Simulation summary

CaPd2GaGe(100) surface (P4/nmm), 6.2 Å film / PET-OMAD-S (machine-learned potential) / surface energy γ: 0.99 J/m^2
CsLiTiF6(11-20) surface (P312), 5.3 Å film / GGA-PBEsol / surface energy γ: 0.19 J/m^2